Simulation summary

With r2SCAN on r2SCAN+rVV10 geometries, we obtain for a C atom (in C2H6In; bonded to 3 H and In; one of 2 alike) of the adsorbed product of the step O-H* + InMe3 → O-InMe2* + CH4 on α-quartz SiO2(0001) with a geminal silanol density of 9.7 nm⁻² (adsorbed at a surface density of 0.70 × 10¹⁴ per cm²) (remark: the product may have lower forms) a Bader effective charge of carbon in the ground state of -0.37 e, a QTAIM charge of C in the presence of the core hole, including the hole's charge of -1.19 e and an increase in the adsorbate's Bader electron population with the core hole (an overestimate of the charge transfer) of 0.11.

Calculations on a single Zr adatom on bare GaN(10-10) with transition-state theory on HSE06//r2SCAN+rVV10 with r2SCAN+rVV10's prefactor (remark: the same calculation in r2SCAN+rVV10 missed its lab check on barriers; the adatom is metastable, as it's lower once it enters or rearranges the surface; assumes that the spin changes freely along the path) yield a jump rate per path in the next-easiest direction after the easiest at 25 °C of 3.9e-48 s⁻¹, a jump rate per path in the next-easiest direction after the easiest at 100 °C of 5.6e-36 s⁻¹, a jump rate per path in the next-easiest direction after the easiest at 250 °C of 4.1e-22 s⁻¹ and a jump rate per path in the next-easiest direction after the easiest at 400 °C of 2e-14 s⁻¹.

With PBEsol, we obtain for the band of the skeletal bend at N bonded to two C and Si (mixed with the torsion of CH3 bonded to C; skeletal bend at CH2 bonded to C and N; the 3rd highest in wavenumber of 3 such; one mode per cell) at the reacting site before the step O-SiH2(NEt2)* + H2O → O-SiH2(OH)* + HNEt2 (earlier: SiH2(NEt2)2 binds at O-H and loses NEt2 as HNEt2) on amorphous InGaZnO4 with 6.9 OH/nm² (1.2 nm² surface cell) (remark: not checked against measurements; one small patch, and a learned potential made the glass; rough, from few k-points) an in-plane infrared intensity I_x + I_y per cell of 4.2 km/mol.

Calculations on the ligand-exchange pathway from Ti(CH3)Br3 + Al(CH3)3 to Ti(CH3)2Br2 + Al(CH3)2Br in the gas phase with PW6B95-D3(BJ)//ωB97X-D3(BJ) (remark: not checked against measurements; a lower saddle may exist) yield a 298 K enthalpy of the transition structure for elementary step 1 of 2 on the singlet PES relative to infinitely separated reactants of -20.6 kJ/mol.

With binary-encounter-Bethe (BEB) theory on G0W0 levels//ωB97X-D3(BJ), we obtain for gaseous Co(iPr-amd) (name: (N,N'-diisopropylacetamidinato)cobalt) (remark: not checked against measurements) a total electron-impact ionization cross section Q_ion(8 eV) of 0.419 Å², a total electron-impact ionization cross section Q_ion(10 eV) of 1.30 Å², a total electron-impact ionization cross section Q_ion(12 eV) of 2.52 Å², a total electron-impact ionization cross section Q_ion(15 eV) of 5.85 Å², a total electron-impact ionization cross section Q_ion(20 eV) of 12.9 Å² and a total electron-impact ionization cross section Q_ion(30 eV) of 22.9 Å².

Calculations on an O atom (neighbours Ga at 1.86 Å (which has 4 O), Ga at 1.88 Å (4 O), Zn at 1.90 Å (3 O); 2.85 Å from the defect) at an O vacancy (charge +2; the missing O was bonded to 1 In, 1 Ga and 2 Zn; nearest metals Ga at 2.5 Å, In at 2.6 Å, Zn at 2.6 Å, Zn at 3.4 Å and Ga at 3.5 Å) in amorphous mixed oxide of indium, gallium and zinc in the atomic proportions 1:2:1 with r2SCAN with half a core hole (remark: such values missed their lab check; a learned potential made the glass) yield a chemical shift of the O K absorption edge onset vs. the same atom with the defect absent of -0.10 eV and an O K-edge NEXAFS centroid shift referenced to the same atom without the defect of -0.02 eV.

Calculations on interstitial Si near the interface of HfO2/SiO2 on Si(001) (2.2 Å into the amorphous SiO2 from interface 2, the first interface of SiO2 with HfO2, bonded to 4 O at charge +2, bonded to 2 O at charge 0) with HSE06 (remark: one site in one model; shallow levels aren't counted; includes a wider rearrangement of the stack; the defect moves or rebonds away from this site; its depth differs with its charge) yield a stable charge state q for E_F = E_V (Si) of 2 e and a defect charge state with the Fermi level at the Si conduction band edge of 0.00 e.

With r2SCAN+rVV10//rev-vdW-DF2, we obtain for the reaction Ti(N(CH3)2)2Cl2* → Ti(N(CH3)2)2Cl* + Cl* on Al-terminated γ-TiAl(110) precovered with 17.5 Al per nm² (supercell area of 1.37 nm²) (remark: the same calculation in rev-vdW-DF2 missed its lab check on clean surfaces' barriers; the energy of spin polarization is rev-vdW-DF2's; the slab's lower magnetic state isn't used) a reaction barrier measured from the adsorbed reactant of 0.34 eV, an apparent activation energy relative to the gas-phase reactant of -1.53 eV and a transition-state energy relative to that on the clean surface, both referenced to the gas phase of 0.34 eV.

With TASK, we obtain for Ga on Si's site near the interface of amorphous SiO2 on amorphous InGaZnO4 (1.9 Å into the amorphous SiO2 from interface 1, at a site bonded to 4 O) (remark: one site in one model; the same calculation in HSE06 missed its lab check) an E_t − E_v (0/-1), a-InGaZnO4 of 0.57 eV.

With PBE0-D3(BJ) on r2SCAN+rVV10 geometries, we obtain for the reaction Si-CH3 + CH3OH → Si-OCH3 + CH4 of one molecule with one Si-CH3 bond in methylated silica glass (SiCOH) with equal numbers of methyl groups and Si atoms (simulation cell Si22C22O33H66) (attack at the Si of one SiO3C1 unit, 1.84 Å bond picked for low saddle-point energy, leaving C attached to 3 H and 1 Si at 111°, 111° and 112° to this bond) (remark: not checked against measurements; the glass is a bond-switching model) an insertion energy of the intact molecule from the gas phase to a site beside the bond in the empty glass of -0.52 eV.

With r2SCAN molecular dynamics, we obtain for the recoil ejection of Cl from the surface of Si(111), with one Cl on each top Si atom (kick 50° from the outward normal at a random open azimuth to the Cl atom, which has 1 Cl-Si bond to the surface and is outermost, 1.15 nm² cell at 0 K) (remark: not checked against measurements) an estimated residual outward kinetic energy of Cl after escape, for a recoil energy of 6.139 eV of 0.08 eV and an estimated residual outward kinetic energy of Cl after escape, for a recoil energy of 9.229 eV of 1.89 eV.

Calculations on substitutional titanium on the boron site in zinc-blende BAs (net spin moment: 0 μB for charge +1, 1 μB for charge 0, metastable defect configuration for charge +1) with HISS + one-dimensional multiphonon theory with HSE06 coupling (remark: other routes probably dominate; such values missed their lab check badly, and real capture can be far faster) yield a direct NMP hole capture cross section, 300 K, charge state 0 of 1.6e-22 cm².

Calculations on MgZnO2(Pmc21):Ge_Mg 12.5%, 2.6×10²¹ cm⁻³ (atomically ordered alloy, neutral dopants on a regular lattice, r2SCAN cell of the dopant-free crystal, SOC off) with HSE06 on r2SCAN geometries (remark: not checked against measurements; the host is distorted throughout the cell) yield a conduction band velocity normalized to the undoped band's at the level one electron per dopant would reach (corrected for the dopant array's band folding) of 0.77, a fraction of spectral weight remaining in the unfolded conduction band at the one-electron-per-dopant filling level of 77 %, a Ge-projected weight of the conduction band at the E_F expected for one electron per dopant of 8.0 % and a site-projected conduction-band weight (replaced atom, before doping, at the level reached with one electron per dopant) of 1.1 %.

Calculations on acetic acid adsorbed on bare Ge(111), with adatoms and rest atoms (2×2) (molecular adsorption, coverage 0.60 nm⁻²) with r2SCAN+rVV10 (remark: at best metastable, as a reacted form is lower in r2SCAN+rVV10) yield a Bader charge on the adsorbate (net, positive for electron loss) of -0.05 e and a ΔE_vac on adsorption of -0.20 eV.

Calculations on an N vacancy near the interface of Si3N4 on GaN(1-100) (0.5 Å into the GaN from interface 2, at a site bonded to 3 Ga + 1 Si) with TASK (remark: one site in one model; a metastable level in HSE06; includes a wider rearrangement of the stack; involves a charge at which the stack's own anions bond to each other; not converged with the cell's size; the same calculation in HSE06 missed its lab check) yield a thermodynamic charge transition level ε(+3/+2) referenced to the GaN valence band maximum of 1.27 eV.

Calculations on an O atom (bonded to 2 In and 2 Zn; to 2 In and 1 Zn without the defect; 2.50 Å from the defect) at interstitial H (charge +1; as a hydroxyl; nearest metals Zn at 2.4 Å, Zn at 2.4 Å, Zn at 2.5 Å, Zn at 2.8 Å and Zn at 2.8 Å) in amorphous InZnO_x (In/Zn = 1/5) with r2SCAN (remark: such values missed their lab check; a learned potential made the glass) yield an oxygen-17 quadrupolar coupling C_Q of -2.98 MHz and an electric field gradient asymmetry parameter of 0.39.

Calculations on the aqueous cleavage of the Ge-Ge bond of GeH2-Ge on an edge of a ten-atom cage cut from germanium and capped with H, as on a (100) face (a cluster model of germanium) by F⁻ (3 further explicit waters, etchant at 1 mol/L, direct path with no adduct) with ωB97M-V/SMD//B3LYP-D4 (remark: this method missed its lab check) yield a complexation free energy at 25 °C (reactant complex minus separated reactants) of 29.9 kJ/mol, a relative Gibbs free energy of INT1 vs. separated reactants (bond cleaved, new group bound to the central atom, 25 °C) of 128.2 kJ/mol, a free energy of intermediate 2, with the bond cleaved and a new group on the centre, relative to the isolated reactants at 25 °C of 130.2 kJ/mol, a ΔG(TS3, Ge–F cleavage + H transfer) vs. separated reactants at 25 °C of 154.9 kJ/mol and a Gibbs free energy of the product complex relative to the separated reactants at 25 °C of 84.2 kJ/mol.

Calculations on a Ga atom (in C2H6Ga; bonded to 2 C, and to 2 O of the surface) of the adsorbed product of the step O-H* + GaMe3 → O-GaMe2* + CH4 on rutile SnO2(110) hydroxylated to 4.7 terminal OH and 4.7 bridging OH per nm² (adsorbed at a surface density of 0.78 × 10¹⁴ per cm²) with r2SCAN ΔSCF on r2SCAN+rVV10 geometries (remark: not checked against measurements; the product may have lower forms) yield a Ga 2p3/2 core-level shift with respect to Ga bound to 3 C in gaseous Ga(CH3)3 of -0.89 eV, an initial-state contribution to the Ga 2p3/2 core-level binding-energy shift relative to Ga bonded to 3 C in gaseous GaMe3 of 0.12 eV and a ΔBE_FS of Ga 2p3/2 relative to Ga bonded to 3 C in gaseous TMGa of -1.01 eV.

Calculations on the gas-phase protolysis Si(CH3)4 + HBr → SiBr(CH3)3 + CH4 with ωB97M-V//ωB97X-D3(BJ) yield an Eckart tunneling coefficient of the highest-lying transition state at 100 °C of 1, an Eckart tunneling coefficient of the highest-lying transition state at 200 °C of 1, an Eckart tunneling coefficient of the highest-lying transition state at 300 °C of 1 and an Eckart tunneling coefficient of the highest-lying transition state at 400 °C of 1.

Calculations on the cleavage of AlH(CH3)Cl* into AlH(CH3)* and Cl* on Al/Cu-terminated η2-CuAl(001) (setting with b shortest and a longest) with optB88-vdW//rev-vdW-DF2 (remark: the same calculation in rev-vdW-DF2 missed its lab check) yield a reaction barrier measured from the adsorbed reactant of 0.40 eV and an apparent activation energy relative to the gas-phase reactant of -1.70 eV.

Calculations on an interstitial O2 molecule in amorphous In-Zn oxide (In:Zn = 1:2) (at a site beside a void where it rests at charge 0 as a triplet O2 molecule, with O bonded to Zn at 2.25 Å, Zn at 2.41 Å, and O bonded to no metal, Fermi level at the conduction band minimum, against O2 gas) with HSE06 (remark: a learned potential made the glass; not checked against measurements, and a related check on crystals missed; without dispersion; one site in one model; includes a lasting rearrangement of the glass) yield an E_form, charge state -1 of 0.88 eV.

With PBEsol ΔSCF on r2SCAN+rVV10 geometries, we obtain for an I atom (in I3Ti; bonded to Ti; accepting an H bond from N; one of 3 alike) of the adsorbed product of the step N-H* + TiI4 → N-TiI3* + HI on TiN(111), with a full layer of NH in the places of the next N (coverage 1.08 per nm²) (remark: not checked against measurements; an idealized termination; the product may have lower forms) a core-level I 3d5/2 binding-energy shift (relative to I bonded to Ti in gaseous titanium tetraiodide, after adding the adsorbate-free surface's work function) of -5.00 eV.

Calculations on As on Al's site in GaAlSb2 in P-4m2 (an ordered alloy) with r2SCAN+rVV10 with HSE06 band edges yield a lowest stable charge state of 0.00 e.

Calculations on the zirconium–silicon complex (Zr_Al–Si_Al) in corundum (Al2O3) (in the q = -2 charge state) with r2SCAN (remark: such values missed their lab check, which had only other elements) yield an initial-state contribution to the Al 2p XPS binding-energy shift from the pristine crystal, averaged over 3 atoms 3.3 Å from the defect centre of -0.88 eV and an initial-state Al 2p core-level binding energy shift relative to the pristine crystal for an atom 3.7 Å from the defect center of -1.29 eV.

Calculations on gaseous Se(SiMe3)2 (name: bis(trimethylsilyl)selenium) with binary-encounter-Bethe (BEB) theory on Hartree-Fock orbitals with an ωB97M-V threshold (remark: this method missed its lab check) yield a maximum total electron-impact ionization cross section of 28.0 Å².

Calculations on the gas-phase abstraction pathway from ReCl5 + CH3 to ReCl4 + CH3Cl with ωB97M-V//ωB97X-D3(BJ) (remark: this method missed its lab check on transition metals' reaction enthalpies; strong spin-orbit coupling is left out) yield a heat of reaction ΔH at 298 K of -106.5 kJ/mol, a Gibbs free energy of reaction at 100 °C and 1 bar of -114.5 kJ/mol, a Gibbs free energy of reaction at 200 °C and 1 bar of -115.5 kJ/mol, a Gibbs free energy of reaction at 300 °C and 1 bar of -116.0 kJ/mol and a Gibbs free energy of reaction at 400 °C and 1 bar of -116.3 kJ/mol.

Calculations on a single molybdenum adatom at the B-type step edge, with its triangular microfacet, on cobalt (0001) with RPBE yield a first-neighbor distance to Co at the foot of the step of 2.34 Å, a Bader charge at the foot of the step of 0.38 e and a Hirshfeld local magnetic moment magnitude at the bottom of the step of 1.11 Bohr magnetons.

Calculations on an O atom (neighbours Ga at 1.81 Å (which has 4 O), Zn at 1.92 Å (4 O), Ga at 1.95 Å (5 O)) in amorphous GaZnO_x (Ga/Zn = 1/1) (quenched sample no. 4, free of defects, convolved with a 1 eV broadening function, energies calibrated on the observed peak of ZnO) with r2SCAN with half a core hole (remark: such values missed their lab check; a learned potential made the glass) yield an O K-edge NEXAFS peak position (5th of 5) of 546.5 eV.

With TASK on r2SCAN geometries, we obtain for Ge-doped ZnO (P63mc, 2.08% of Zn sites substituted, 8.8×10²⁰ cm⁻³) (periodically repeated neutral impurity with 3m point symmetry, at the pure host's r2SCAN lattice constants, SOC not included) (remark: the same calculation in HSE06 missed its lab check) a band-filling shift of the absorption edge for as many electrons in the rigid bands of the dopant-free host of 1.584 eV, an optical effective mass for the same electron doping modeled by a rigid Fermi-level shift in the undoped host of 0.506 mₑ and an unscreened plasma frequency ħω_p (rigid-band model of the undoped host, same electron density) of 2.19 eV.

Calculations on the beryllium–aluminum complex (Be_B–Al_B) in hexagonal BN (at the measured lattice, charge +1, spin 1, about C1 symmetry, nucleus: N with 2 B at 1.44 to 1.45 Å and 1 Be at 1.58 Å, 2.73 Å from the atom with the most spin) with DD-PBE0 on HSE06 geometries yield an a_iso(¹⁴N) of 6.90 MHz, a dipolar hyperfine coupling T of ¹⁴N (A∥ = A_iso + 2T) of 11.4 MHz, an e²Qq/h (¹⁴N) of 4.08 MHz and a site spin magnetisation (Voronoi-cell integration) of 0.458 electrons.

With r2SCAN, we obtain for an In atom (bonded to 5 O and 1 H; to 6 O without the defect; 1.88 Å from the defect) at an O vacancy holding two H (charge 0; as two H on metals; the missing O was bonded to 2 In and 2 Zn; nearest metals Zn at 2.1 Å, In at 2.3 Å, In at 2.5 Å, In at 3.0 Å and Zn at 3.3 Å) in amorphous In-Zn oxide (In:Zn = 2:1) (remark: such values missed their lab check, which had only other elements; a learned potential made the glass; includes a lasting rearrangement of the glass) a ¹¹⁵In quadrupolar coupling constant C_Q of -165 MHz and an electric field gradient asymmetry parameter of 0.51.

With r2SCAN on HSE06 geometries, we obtain for Ta on Zr's site next to a vacancy of O in monoclinic ZrO2 in P21/c (charge 0, spin 1/2, on the O site with 4 Zr at a mean 2.21 Å, about C1 symmetry, nucleus: Zr with 6 O at 2.04 to 2.31 Å, 3.32 Å from the atom with the most spin) (remark: not checked against measurements) a ⁹¹Zr quadrupole coupling constant C_Q of -27.3 MHz.